Relaxed structures from a DFT study of these cases:
- a layer of atomic H on the Ru(10-10) surface; 10.1 H atoms/nm²
- subsurface interstitial H under the Ru(10-10) surface
- inward diffusion of H at the Ru(10-10) surface
- outward diffusion of H at the Ru(10-10) surface
- the transition state for diffusion of H into the Ru(10-10) surface

They can include metastable forms, forms that only their symmetry keeps from distorting, and reference structures, such as a clean host or a free molecule. Many lattices were held, and may come from another functional. Learned potentials proposed many of the starting structures, and made any amorphous part.

A slab (7 H and 60 Ru atoms), relaxed in rev-vdW-DF2 with the first 18 atoms held:
67
Lattice="8.127 0 0 0 8.5463 0 0 0 23.7" pbc="T T F"
Ru 1.355 1.068 5.5
Ru 4.064 1.068 5.5
Ru 6.772 1.068 5.5
Ru 1.355 5.341 5.5
Ru 4.064 5.341 5.5
Ru 6.772 5.341 5.5
Ru 0 3.205 6.282
Ru 2.709 3.205 6.282
Ru 5.418 3.205 6.282
Ru 0 7.478 6.282
Ru 2.709 7.478 6.282
Ru 5.418 7.478 6.282
Ru 0 1.068 7.846
Ru 2.709 1.068 7.846
Ru 5.418 1.068 7.846
Ru 0 5.341 7.846
Ru 2.709 5.341 7.846
Ru 5.418 5.341 7.846
Ru 1.354 3.206 8.604
Ru 4.06 3.201 8.597
Ru 6.775 3.201 8.597
Ru 1.354 7.487 8.603
Ru 4.061 7.488 8.59
Ru 6.775 7.488 8.59
Ru 3.994 5.372 10.145
Ru 6.842 5.372 10.145
Ru 1.355 1.068 10.19
Ru 4.055 1.055 10.184
Ru 6.782 1.055 10.184
Ru 1.354 5.34 10.205
Ru 5.418 3.105 10.969
Ru 0.002 3.196 10.969
Ru 2.707 3.196 10.969
H 5.418 4.851 11.013
Ru 0.005 7.485 10.976
Ru 2.703 7.485 10.976
Ru 5.418 7.471 10.978
Ru 0.002 1.069 12.568
Ru 2.707 1.069 12.567
Ru 5.418 1.06 12.583
Ru 2.712 5.339 12.565
Ru 8.124 5.339 12.565
Ru 5.418 5.384 12.673
Ru 1.354 3.208 13.311
Ru 4.06 3.199 13.322
Ru 6.776 3.199 13.322
Ru 1.355 7.479 13.304
Ru 4.046 7.49 13.332
Ru 6.79 7.49 13.332
Ru 1.355 1.049 14.876
Ru 4.066 1.053 14.879
Ru 6.771 1.053 14.879
Ru 1.354 5.334 14.884
Ru 4.056 5.329 14.885
Ru 6.78 5.328 14.886
Ru 0.002 3.22 15.61
Ru 2.707 3.221 15.61
Ru 5.418 3.234 15.615
Ru 2.718 7.498 15.625
Ru 5.418 7.5 15.632
Ru 8.118 7.498 15.625
H 1.354 2.523 16.623
H 1.354 6.675 16.56
H 4.061 2.59 16.652
H 6.775 2.59 16.652
H 4.063 7.164 16.79
H 6.772 7.166 16.79

A slab (7 H and 60 Ru atoms), relaxed in rev-vdW-DF2 with the first 18 atoms held:
67
Lattice="8.127 0 0 0 8.5463 0 0 0 23.7" pbc="T T F"
Ru 1.355 1.068 5.5
Ru 4.064 1.068 5.5
Ru 6.772 1.068 5.5
Ru 1.355 5.341 5.5
Ru 4.064 5.341 5.5
Ru 6.772 5.341 5.5
Ru 0 3.205 6.282
Ru 2.709 3.205 6.282
Ru 5.418 3.205 6.282
Ru 0 7.478 6.282
Ru 2.709 7.478 6.282
Ru 5.418 7.478 6.282
Ru 0 1.068 7.846
Ru 2.709 1.068 7.846
Ru 5.418 1.068 7.846
Ru 0 5.341 7.846
Ru 2.709 5.341 7.846
Ru 5.418 5.341 7.846
Ru 1.354 3.206 8.6
Ru 4.061 3.205 8.595
Ru 6.774 3.205 8.595
Ru 1.355 7.479 8.597
Ru 4.056 7.478 8.595
Ru 6.78 7.478 8.595
Ru 1.354 1.069 10.185
Ru 4.054 1.075 10.177
Ru 6.782 1.075 10.177
Ru 1.354 5.339 10.187
Ru 4.061 5.333 10.179
Ru 6.774 5.333 10.179
Ru 5.418 7.504 10.867
Ru 0.003 3.2 10.967
Ru 2.706 3.2 10.967
Ru 5.418 3.191 10.955
Ru 2.713 7.473 10.969
Ru 8.122 7.473 10.969
H 5.418 7.012 12.521
Ru 0.006 1.075 12.56
Ru 2.703 1.075 12.56
Ru 5.418 1.056 12.562
Ru 0.006 5.326 12.559
Ru 2.703 5.326 12.559
Ru 5.418 5.256 12.568
Ru 1.355 3.201 13.315
Ru 4.06 3.188 13.305
Ru 6.776 3.188 13.306
Ru 1.354 7.47 13.278
Ru 3.973 7.499 13.377
Ru 6.864 7.499 13.377
Ru 1.355 1.051 14.875
Ru 4.066 1.077 14.882
Ru 6.77 1.077 14.882
Ru 1.354 5.334 14.876
Ru 4.065 5.309 14.874
Ru 6.771 5.309 14.874
Ru 0.013 3.206 15.624
Ru 2.695 3.206 15.623
Ru 5.418 3.22 15.63
Ru 2.727 7.502 15.633
Ru 5.418 7.466 15.618
Ru 8.109 7.502 15.634
H 1.355 6.557 16.485
H 4.058 2.634 16.691
H 6.777 2.647 16.697
H 1.354 3.101 16.834
H 4.059 7.405 16.831
H 6.777 7.409 16.831

A slab (7 H and 60 Ru atoms), relaxed in rev-vdW-DF2 with the first 18 atoms held:
67
Lattice="8.127 0 0 0 8.5463 0 0 0 23.7" pbc="T T F"
Ru 1.355 1.068 5.5
Ru 4.064 1.068 5.5
Ru 6.772 1.068 5.5
Ru 1.355 5.341 5.5
Ru 4.064 5.341 5.5
Ru 6.772 5.341 5.5
Ru 0 3.205 6.282
Ru 2.709 3.205 6.282
Ru 5.418 3.205 6.282
Ru 0 7.478 6.282
Ru 2.709 7.478 6.282
Ru 5.418 7.478 6.282
Ru 0 1.068 7.846
Ru 2.709 1.068 7.846
Ru 5.418 1.068 7.846
Ru 0 5.341 7.846
Ru 2.709 5.341 7.846
Ru 5.418 5.341 7.846
Ru 1.353 3.206 8.6
Ru 4.064 3.203 8.59
Ru 6.773 3.206 8.6
Ru 1.353 7.481 8.597
Ru 4.063 7.485 8.593
Ru 6.774 7.481 8.597
Ru 1.35 1.063 10.182
Ru 4.063 1.064 10.179
Ru 6.777 1.062 10.182
Ru 1.348 5.345 10.18
Ru 6.779 5.345 10.181
Ru 4.063 5.365 10.151
Ru 2.682 3.179 10.949
Ru 5.445 3.179 10.949
Ru 0 3.205 10.964
Ru 0 7.478 10.966
Ru 2.705 7.48 10.965
Ru 5.421 7.48 10.967
H 4.063 4.275 11.724
Ru 0 1.071 12.56
Ru 2.705 1.066 12.562
Ru 5.421 1.066 12.562
Ru 0 5.343 12.563
Ru 2.685 5.366 12.58
Ru 5.441 5.366 12.581
Ru 1.349 3.2 13.312
Ru 4.063 3.177 13.341
Ru 6.777 3.199 13.311
Ru 1.351 7.483 13.305
Ru 4.063 7.48 13.309
Ru 6.777 7.483 13.306
Ru 4.063 1.044 14.871
Ru 1.354 1.05 14.868
Ru 6.773 1.051 14.867
Ru 1.352 5.334 14.868
Ru 4.064 5.337 14.882
Ru 6.776 5.333 14.868
Ru 0.001 3.223 15.619
Ru 2.706 3.227 15.617
Ru 5.42 3.229 15.617
Ru 0 7.5 15.624
Ru 2.71 7.495 15.626
Ru 5.418 7.492 15.627
H 4.064 2.716 16.713
H 1.343 2.903 16.782
H 6.782 2.857 16.769
H 1.353 7.1 16.764
H 4.065 7.241 16.802
H 6.773 7.182 16.788

A slab (7 H and 60 Ru atoms), relaxed in rev-vdW-DF2 with the first 18 atoms held:
67
Lattice="8.127 0 0 0 8.5463 0 0 0 23.7" pbc="T T F"
Ru 1.355 1.068 5.5
Ru 4.064 1.068 5.5
Ru 6.772 1.068 5.5
Ru 1.355 5.341 5.5
Ru 4.064 5.341 5.5
Ru 6.772 5.341 5.5
Ru 0 3.205 6.282
Ru 2.709 3.205 6.282
Ru 5.418 3.205 6.282
Ru 0 7.478 6.282
Ru 2.709 7.478 6.282
Ru 5.418 7.478 6.282
Ru 0 1.068 7.846
Ru 2.709 1.068 7.846
Ru 5.418 1.068 7.846
Ru 0 5.341 7.846
Ru 2.709 5.341 7.846
Ru 5.418 5.341 7.846
Ru 1.355 3.205 8.597
Ru 4.063 3.204 8.596
Ru 6.772 3.205 8.597
Ru 1.355 7.48 8.596
Ru 4.063 7.48 8.594
Ru 6.772 7.48 8.596
Ru 1.354 1.069 10.184
Ru 4.063 1.071 10.181
Ru 6.772 1.069 10.183
Ru 1.354 5.341 10.179
Ru 4.063 5.343 10.178
Ru 6.772 5.341 10.179
Ru 0 3.205 10.958
Ru 2.712 3.201 10.962
Ru 5.415 3.201 10.962
Ru 0 7.477 10.956
Ru 2.71 7.48 10.962
Ru 5.417 7.48 10.962
Ru 0 1.076 12.534
Ru 0 5.339 12.544
Ru 2.711 5.339 12.546
Ru 5.416 5.339 12.546
Ru 2.713 1.072 12.559
Ru 5.413 1.072 12.559
Ru 1.348 3.211 13.293
Ru 4.064 3.211 13.313
Ru 6.779 3.211 13.293
Ru 1.373 7.465 13.284
Ru 4.063 7.475 13.292
Ru 6.753 7.465 13.284
H 0 8.54 14.243
Ru 4.063 1.039 14.864
Ru 1.404 1.095 14.894
Ru 6.722 1.095 14.893
Ru 1.369 5.34 14.857
Ru 4.063 5.349 14.852
Ru 6.757 5.34 14.857
Ru -0.001 3.24 15.598
Ru 2.729 3.239 15.598
Ru 5.397 3.24 15.598
Ru 2.72 7.478 15.631
Ru 5.406 7.478 15.63
Ru 0 7.396 15.657
H 1.366 2.383 16.515
H 6.76 2.385 16.516
H 4.063 3.09 16.807
H 4.063 7.276 16.819
H 1.355 7.557 16.83
H 6.772 7.556 16.83

A slab (7 H and 60 Ru atoms), relaxed in rev-vdW-DF2 with the first 18 atoms held:
67
Lattice="8.127 0 0 0 8.5463 0 0 0 23.7" pbc="T T F"
Ru 1.355 1.068 5.5
Ru 4.064 1.068 5.5
Ru 6.772 1.068 5.5
Ru 1.355 5.341 5.5
Ru 4.064 5.341 5.5
Ru 6.772 5.341 5.5
Ru 0 3.205 6.282
Ru 2.709 3.205 6.282
Ru 5.418 3.205 6.282
Ru 0 7.478 6.282
Ru 2.709 7.478 6.282
Ru 5.418 7.478 6.282
Ru 0 1.068 7.846
Ru 2.709 1.068 7.846
Ru 5.418 1.068 7.846
Ru 0 5.341 7.846
Ru 2.709 5.341 7.846
Ru 5.418 5.341 7.846
Ru 1.354 3.206 8.596
Ru 4.063 3.206 8.595
Ru 6.773 3.206 8.596
Ru 1.354 7.479 8.596
Ru 4.063 7.478 8.596
Ru 6.773 7.479 8.596
Ru 1.354 1.068 10.18
Ru 4.063 1.067 10.177
Ru 6.773 1.068 10.18
Ru 1.354 5.341 10.18
Ru 4.063 5.342 10.178
Ru 6.772 5.341 10.18
Ru 0 3.204 10.961
Ru 2.709 3.204 10.96
Ru 5.417 3.204 10.959
Ru 0 7.473 10.957
Ru 2.708 7.477 10.958
Ru 5.419 7.477 10.958
Ru 0 5.341 12.55
Ru 2.71 5.34 12.549
Ru 5.417 5.34 12.549
Ru 0 1.074 12.55
Ru 2.706 1.07 12.552
Ru 5.421 1.07 12.551
Ru 1.359 3.205 13.29
Ru 4.064 3.205 13.29
Ru 6.767 3.206 13.29
Ru 1.352 7.474 13.296
Ru 4.064 7.477 13.298
Ru 6.774 7.474 13.295
Ru 1.374 1.075 14.856
Ru 4.063 1.072 14.853
Ru 6.753 1.075 14.856
Ru 1.361 5.314 14.855
Ru 4.064 5.315 14.851
Ru 6.766 5.315 14.855
Ru 0 3.227 15.615
Ru 2.714 3.21 15.623
Ru 5.414 3.209 15.623
Ru 0 7.478 15.572
Ru 2.723 7.492 15.574
Ru 5.404 7.492 15.574
H -0.001 0.61 16.212
H 1.364 6.721 16.539
H 6.764 6.719 16.538
H 4.064 6.89 16.645
H 4.064 3.012 16.811
H 1.352 3.219 16.817
H 6.776 3.218 16.818

A slab (7 H and 60 Ru atoms), relaxed in rev-vdW-DF2 with the first 18 atoms held:
67
Lattice="8.127 0 0 0 8.5463 0 0 0 23.7" pbc="T T F"
Ru 1.355 1.068 5.5
Ru 4.064 1.068 5.5
Ru 6.772 1.068 5.5
Ru 1.355 5.341 5.5
Ru 4.064 5.341 5.5
Ru 6.772 5.341 5.5
Ru 0 3.205 6.282
Ru 2.709 3.205 6.282
Ru 5.418 3.205 6.282
Ru 0 7.478 6.282
Ru 2.709 7.478 6.282
Ru 5.418 7.478 6.282
Ru 0 1.068 7.846
Ru 2.709 1.068 7.846
Ru 5.418 1.068 7.846
Ru 0 5.341 7.846
Ru 2.709 5.341 7.846
Ru 5.418 5.341 7.846
Ru 1.354 3.205 8.595
Ru 4.064 3.205 8.596
Ru 6.773 3.205 8.596
Ru 1.355 7.477 8.596
Ru 4.064 7.475 8.596
Ru 6.772 7.476 8.596
Ru 1.354 1.068 10.179
Ru 4.064 1.066 10.177
Ru 6.773 1.068 10.179
Ru 1.356 5.341 10.179
Ru 4.064 5.341 10.18
Ru 6.771 5.341 10.18
Ru 0 3.208 10.96
Ru 2.71 3.206 10.962
Ru 5.417 3.206 10.962
Ru 0 7.474 10.958
Ru 2.71 7.475 10.96
Ru 5.417 7.475 10.96
Ru 0 1.071 12.546
Ru 5.422 1.067 12.55
Ru 0 5.341 12.549
Ru 2.705 1.067 12.55
Ru 2.709 5.34 12.554
Ru 5.419 5.34 12.555
Ru 1.354 3.21 13.294
Ru 4.064 3.207 13.298
Ru 6.773 3.21 13.294
Ru 1.347 7.474 13.296
Ru 4.064 7.48 13.303
Ru 6.78 7.475 13.295
Ru 4.064 1.075 14.844
Ru 1.386 1.075 14.853
Ru 6.742 1.075 14.853
Ru 1.363 5.333 14.862
Ru 4.064 5.336 14.852
Ru 6.765 5.334 14.862
Ru 0 3.188 15.6
Ru 2.72 3.192 15.608
Ru 5.408 3.193 15.608
Ru 0.001 7.488 15.584
Ru 2.729 7.483 15.588
Ru 5.399 7.484 15.588
H 0 0.684 16.185
H 1.361 6.706 16.539
H 6.767 6.703 16.537
H 1.35 3.806 16.648
H 6.778 3.804 16.649
H 4.064 3.394 16.801
H 4.064 7.307 16.793

A slab (7 H and 60 Ru atoms), relaxed in rev-vdW-DF2 with the first 18 atoms held:
67
Lattice="8.127 0 0 0 8.5463 0 0 0 23.7" pbc="T T F"
Ru 1.355 1.068 5.5
Ru 4.064 1.068 5.5
Ru 6.772 1.068 5.5
Ru 1.355 5.341 5.5
Ru 4.064 5.341 5.5
Ru 6.772 5.341 5.5
Ru 0 3.205 6.282
Ru 2.709 3.205 6.282
Ru 5.418 3.205 6.282
Ru 0 7.478 6.282
Ru 2.709 7.478 6.282
Ru 5.418 7.478 6.282
Ru 0 1.068 7.846
Ru 2.709 1.068 7.846
Ru 5.418 1.068 7.846
Ru 0 5.341 7.846
Ru 2.709 5.341 7.846
Ru 5.418 5.341 7.846
Ru 1.355 3.205 8.597
Ru 4.063 3.206 8.596
Ru 6.772 3.205 8.597
Ru 1.355 7.479 8.596
Ru 4.064 7.48 8.594
Ru 6.772 7.479 8.596
Ru 1.356 1.069 10.18
Ru 4.063 1.068 10.179
Ru 6.771 1.069 10.18
Ru 1.353 5.341 10.182
Ru 4.063 5.341 10.181
Ru 6.774 5.341 10.182
Ru 0 3.198 10.958
Ru 2.712 3.201 10.963
Ru 5.415 3.201 10.963
Ru 0 7.48 10.956
Ru 2.71 7.478 10.963
Ru 5.417 7.478 10.963
Ru 0 1.069 12.548
Ru 0 5.325 12.527
Ru 2.711 1.073 12.554
Ru 5.416 1.073 12.554
Ru 2.714 5.34 12.552
Ru 5.413 5.34 12.552
Ru 1.352 3.201 13.294
Ru 4.063 3.204 13.307
Ru 6.775 3.201 13.294
Ru 1.373 7.497 13.282
Ru 4.063 7.481 13.297
Ru 6.754 7.497 13.283
H 0 6.411 14.207
Ru 1.363 1.062 14.863
Ru 4.063 1.058 14.862
Ru 6.763 1.062 14.863
Ru 1.403 5.306 14.885
Ru 4.064 5.349 14.859
Ru 6.724 5.306 14.885
Ru -0.001 3.228 15.607
Ru 2.721 3.204 15.609
Ru 5.405 3.204 15.609
Ru 2.723 7.483 15.628
Ru 5.404 7.483 15.628
Ru 0 7.514 15.658
H 1.348 2.527 16.615
H 6.778 2.532 16.618
H 4.064 3.037 16.808
H 4.064 7.401 16.834
H 1.36 7.687 16.821
H 6.767 7.686 16.82

A slab (7 H and 60 Ru atoms), relaxed in rev-vdW-DF2 with the first 18 atoms held:
67
Lattice="8.127 0 0 0 8.5463 0 0 0 23.7" pbc="T T F"
Ru 1.355 1.068 5.5
Ru 4.064 1.068 5.5
Ru 6.772 1.068 5.5
Ru 1.355 5.341 5.5
Ru 4.064 5.341 5.5
Ru 6.772 5.341 5.5
Ru 0 3.205 6.282
Ru 2.709 3.205 6.282
Ru 5.418 3.205 6.282
Ru 0 7.478 6.282
Ru 2.709 7.478 6.282
Ru 5.418 7.478 6.282
Ru 0 1.068 7.846
Ru 2.709 1.068 7.846
Ru 5.418 1.068 7.846
Ru 0 5.341 7.846
Ru 2.709 5.341 7.846
Ru 5.418 5.341 7.846
Ru 1.357 3.204 8.595
Ru 4.064 3.204 8.599
Ru 6.77 3.203 8.595
Ru 1.362 7.479 8.594
Ru 4.063 7.478 8.596
Ru 6.765 7.479 8.594
Ru 1.364 1.077 10.177
Ru 4.063 1.07 10.186
Ru 6.763 1.076 10.177
Ru 1.358 5.334 10.178
Ru 4.064 5.341 10.186
Ru 6.769 5.334 10.178
Ru 0 7.512 10.868
Ru 0 3.19 10.956
Ru 2.712 3.199 10.967
Ru 5.414 3.199 10.967
Ru 2.705 7.479 10.971
Ru 5.422 7.479 10.971
H -0.001 7.013 12.524
Ru -0.001 1.051 12.571
Ru 2.716 1.08 12.561
Ru 5.41 1.08 12.561
Ru 0 5.255 12.555
Ru 2.713 5.33 12.557
Ru 5.413 5.33 12.557
Ru 1.356 3.192 13.308
Ru 4.063 3.2 13.327
Ru 6.77 3.192 13.308
Ru 4.063 7.476 13.281
Ru 1.443 7.506 13.381
Ru 6.682 7.506 13.381
Ru 1.355 1.085 14.887
Ru 4.063 1.057 14.879
Ru 6.772 1.086 14.887
Ru 1.352 5.325 14.866
Ru 4.063 5.348 14.863
Ru 6.775 5.325 14.866
Ru 0 3.214 15.618
Ru 2.725 3.233 15.615
Ru 5.401 3.233 15.615
Ru 0 7.443 15.62
Ru 2.685 7.446 15.635
Ru 5.441 7.447 15.635
H 4.063 8.393 16.478
H 1.373 2.451 16.577
H 6.753 2.454 16.579
H 4.063 2.917 16.79
H 1.356 7.71 16.81
H 6.771 7.71 16.81
